Calculated properties

crystal & symmetry & theory & result & measured \\
\hline
Na2MgTiS4 & Pc & r²SCAN & formation energy -1.49 eV per atom & - \\
KBF4 & Cmcm & r2SCAN+rVV10 & density 2.31 g/cm³; energy above competing phases 33 meV/atom; cohesive energy 5.05 eV/atom & KBF4 (orthorhombic, Pnma): density 2.505 g/cm³ (298 K) \\